| Formula | System | Method | Remark | Result |
|---|---|---|---|---|
| α-cristobalite SiO2(101) with 4.9 single silanols per nm² | reaction Hf-O-H* + SiH3(NiPr2) → Hf-O-SiH3* + HNiPr2 (next cycle's ligand exchange; following O-H* + HfCl4 → O-HfCl3* + HCl and then O-HfCl3* + H2O → O-HfCl2(OH)* + HCl and then O-HfCl2(OH)* + H2O → O-HfCl(OH)2* + HCl and then O-HfCl(OH)2* + H2O → O-Hf(OH)3* + HCl; the grafted Hf is bonded to one O and one OH of the surface), 1.63 nm² cell | r2SCAN+rVV10 | this method missed its lab check on barriers | forward reaction barrier from the adsorbed state 0.35 eV; ΔE$_{TS}$ with reactants at infinite separation as reference -0.51 eV; reverse activation energy from the adsorbed products 1.02 eV; effective energy barrier including the desorption step (largest climb from any state to any later state) 0.78 eV |
| β-Si$_{3}$N$_{4}$(0001) (NH$_{2}$: 6.0/nm², NH: 6.0/nm²) | reaction N-SiH2Cl* + NH2 → N-SiHCl* + NH3 (hydrogen abstraction by a radical; following N-H* + SiH2Cl2 → N-SiH2Cl* + HCl; the grafted Si is bonded to one NH of the surface), 1.50 nm² cell | RPBE//r2SCAN+rVV10 | not checked against measurements | barrier height ΔE‡ referenced to the adsorbed reactant state 0.03 eV; saddle-point energy relative to the reactant asymptote 0.01 eV; reverse activation energy relative to the adsorbed products 0.98 eV; overall E$_{a}$ (max. rise from any state to a later state, incl. desorption) 0.03 eV |
| otherwise clean silicon (001) surface with (2×1) terraces separated by rebonded SB steps | reaction Cl* + H* → HCl(g) (recombinative desorption) at two neighbouring rebonded atoms at a step's foot (Si-Cl and Ge-H), 4.73 nm² cell | rev-vdW-DF2//r2SCAN+rVV10 | r2SCAN+rVV10 missed its lab check on barriers; a structure isn't fully relaxed; no saddle was found; the steps were kept buckled, though a level form with spins is lower in some methods | forward activation energy 2.27 eV |
| clean Si(001)-(2×1) | reaction PH3(g) → PH2* + H* (dissociative adsorption) at neighbouring atoms of two dimers in one row (bare Si and bare Si), 2.36 nm² cell | HSE06-D3(BJ)//r2SCAN+rVV10 | r2SCAN+rVV10 missed its lab check on barriers; the path was followed in a higher electronic state | forward reaction barrier from the adsorbed state 0.53 eV; ΔE$_{TS}$ with reactants at infinite separation as reference -0.90 eV; activation energy for the back reaction 1.35 eV |
| TiN(111) + 1 ML O (next-layer N sites) + 1/3 ML H (on O) | reaction O-H* + Ru(chd)(CO)3 → O-Ru(CO)3(chd·H)* (Ru(chd)(CO)3 = tricarbonyl(1,3-cyclohexadiene)ruthenium), 0.93 nm² cell | optB88-vdW//r2SCAN+rVV10 | r2SCAN+rVV10 missed its lab check on barriers | transition-state energy relative to the adsorbed state 2.12 eV; ΔE‡ relative to the separated reactants 1.16 eV |
| H-covered Ge(111) with one adatom bound to each topmost Ge | etch step (*Ge)3Ge(OH) + HF(g) → (*Ge)2GeF(OH) + *GeH (HF breaking the Ge-Ge back bond), 1.25 nm² cell | HSE06-D3(BJ)//r2SCAN+rVV10 with a ωB97M-V cluster correction | r2SCAN+rVV10 missed its lab check on barriers | ΔE‡ relative to the adsorbed reactants 2.38 eV; energy barrier for the reverse reaction 1.52 eV |
| native copper oxide modeled as Cu$_{2}$O(100) with 5.6 bridging OH nm⁻² | reaction O-H* + HfCl4 → O-HfCl3* + HCl, 1.43 nm² cell | r2SCAN+rVV10 | this method missed its lab check on barriers | transition-state energy relative to the adsorbed state 0.89 eV; ΔE‡ relative to the separated reactants -0.92 eV |
| hydroxylated wurtzite ZnO(0001) surface with a bridging OH density of 5.6 nm⁻² | reaction O-H* + ZrCp(NMe2)3 → O-Zr(C5H5)(NMe2)2* + HNMe2 (first ligand exchange), 1.08 nm² cell | HSE06-D3(BJ)//r2SCAN+rVV10 | r2SCAN+rVV10 missed its lab check on barriers; other bonds change too; the polar slab has an unscreened field | forward reaction barrier from the adsorbed state 0.36 eV; ΔE$_{TS}$ with reactants at infinite separation as reference -2.11 eV; reverse activation energy from the adsorbed products 0.52 eV; effective energy barrier including the desorption step (largest climb from any state to any later state) 0.36 eV |
| H-covered 4H-SiC(0001) surface with steps one bilayer high | reaction NH2(g) + H* → NH3(g) (abstraction by a radical) at a surface C atom at a step's edge, 2.62 nm² cell | HSE06-D3(BJ)//r2SCAN+rVV10 | r2SCAN+rVV10 missed its lab check on barriers | forward reaction barrier from the adsorbed state 0.32 eV; ΔE$_{TS}$ with reactants at infinite separation as reference 0.10 eV; reverse activation energy from the adsorbed products 0.73 eV; effective energy barrier including the desorption step (largest climb from any state to any later state) 0.32 eV |
| Ru(0001) precovered with one monolayer of H in threefold fcc hollows | reaction H2 → H* + H*, 1.01 nm² cell | optB88-vdW//r2SCAN+rVV10 | r2SCAN+rVV10 missed its lab check on barriers | transition-state energy relative to the adsorbed state 1.01 eV; ΔE‡ relative to the separated reactants 0.95 eV |
| bare anatase TiO$_{2}$(001) surface | etch step CF4(g) → CF3 (on 1 O and 1 Ti) + F (on 1 Ti) (CF4 breaking its C-F bond), 1.28 nm² cell | rev-vdW-DF2//r2SCAN+rVV10 | not checked against measurements; a higher saddle may lie on the way; the saddle covers only a later part of the step | intrinsic barrier from the adsorbed state 1.55 eV; saddle-point energy relative to the separated reactants 1.41 eV; overall barrier height, max(E$_{j}$ − E$_{i}$) for state j after state i 1.55 eV |
| bare monoclinic HfO2(-111) | ligand transfer O* + PCl3 → O-PCl2* + Cl*, which hands Cl to a top Hf atom (originally bonded to 6 O), 1.31 nm² cell | ωB97M-V//r2SCAN+rVV10 | not checked against measurements; the ligand ends on another atom | intrinsic barrier from the adsorbed state 0.05 eV; saddle-point energy relative to the separated reactants -1.06 eV; energy barrier for the back reaction 2.01 eV; overall barrier height, max(E$_{j}$ − E$_{i}$) for state j after state i 0.05 eV |
| amorphous Al2O3 with 7.2 OH per nm² | reaction C6H6O3P* + H* → C6H6 + HO3P* at a full inhibitor layer of phenylphosphonic acid (bound by PhPO3H2 + OH* → PC6H6O3* + H2O; 3.6 per nm²), 1.11 nm² cell | HSE06-D3(BJ)//r2SCAN+rVV10 | r2SCAN+rVV10 missed its lab check on layers' densities and losses; a higher saddle may lie on the way; one patch of a glass that a learned potential made; the slab has a lower form | barrier height 2.83 eV |
| bare C54 TiSi$_{2}$(001) surface | reaction Mo(NMe2)4 → Mo(NMe2)3* + NMe2* (Mo(NMe2)4 = tetrakis(dimethylamido)molybdenum), 1.57 nm² cell | rev-vdW-DF2//r2SCAN+rVV10 | r2SCAN+rVV10 missed its lab check on barriers; its electronic state is in doubt; other bonds change too; the slab has a lower form | transition-state energy relative to the adsorbed state 0.84 eV; ΔE‡ relative to the separated reactants -3.43 eV |
| clean molybdenum (110) surface | reaction Ru(dmbd)(CO)3 → Ru(CO)3* + dmbd* (Ru(dmbd)(CO)3 = tricarbonyl(2,3-dimethylbutadiene)ruthenium), 1.12 nm² cell | optB88-vdW//r2SCAN+rVV10 | r2SCAN+rVV10 missed its lab check on barriers; from a constrained structure, not a true saddle | transition-state energy relative to the adsorbed state 1.04 eV; ΔE‡ relative to the separated reactants -3.79 eV |
| β2(2×4) GaAs (001) slab with an otherwise bare surface | reaction C2H5* → H* + C2H4(g) (β-hydride elimination; the group's β H atom goes to a surface Ga atom that is bonded to its site) at the two atoms of one dimer (As-C2H5 and bare As), the dimer is a top one, 2.55 nm² cell | rev-vdW-DF2//r2SCAN+rVV10 | not checked against measurements; the saddle covers only part of the step | forward activation energy 1.69 eV; backward barrier from an intermediate 0.36 eV |